At the HSE06@PBE level, BiAgO₂ [C2/m] (under uniaxial strain of -1.2% in the [001] direction) shows a calculated E_gap of 2.20 eV. At the optB88-vdW level, ordered Hf₀.₅Zr₀.₅O₂ [P4̄m2] (under uniaxial strain of -1.6% in the [001] direction) shows a calculated E_gap of 4.11 eV.